First-principles data

Ga2TeSe, neutral Ga vacancy (next to 1 Ga and 3 Te) in a sheet, 36-atom cell
functional: DFT (PBE)
calculated largest spacing between adjacent energy levels near the Fermi level: 0.269 eV
calculated HOMO-LUMO gap: 0.000 eV